DFT results

At the DFT-r2SCAN level, Cd5STeSe3 in Cm shows a formation energy of -0.59 eV atom⁻¹.
According to DFT-HSE06, Rb2Na3Br5 in C2/m has a formation energy of -1.80 eV atom⁻¹.
According to DFT (LDA), TeSe2O6 in P21/c (remark: doubtful: it includes the strain energy of another functional's geometry) has a formation energy of -1.02 eV atom⁻¹.
At the MACE-MPA-0 (machine-learned potential) level, Rh8Ni6SnGe in Cmmm shows a formation energy of -0.10 eV atom⁻¹.
At the DFT (LDA) level, ScAl2N3 in Cm (remark: doubtful: it includes the strain energy of another functional's geometry) shows a formation energy of -1.79 eV atom⁻¹.
At the BEEF-vdW level, SrZn2InGa in I4mm (remark: doubtful: it includes the strain energy of another functional's geometry) shows a formation energy of -0.28 eV atom⁻¹.
At the PET-OMat-S (machine-learned potential) level, CsLiI2 in Immm shows a formation energy of -1.50 eV atom⁻¹.
At the DFT-HSE06 level, Pb4Sn2Te5Se in C2/m shows a formation energy of -0.42 eV atom⁻¹.
At the DFT-PBEsol level, Cs2PdHgCl6 in I4/mmm shows a formation energy of -1.25 eV atom⁻¹.
According to PET-OMat-S (machine-learned potential), La2Pt8Cu2Al3Ga in Pm has a formation energy of -0.85 eV atom⁻¹.
According to DFT-r2SCAN, Ge3Sn4Si in I-42m has a formation energy of 0.06 eV atom⁻¹.
According to AM05, TiCr3CuTe8 in R3m (remark: doubtful: it includes the strain energy of another functional's geometry) has a formation energy of -0.22 eV atom⁻¹.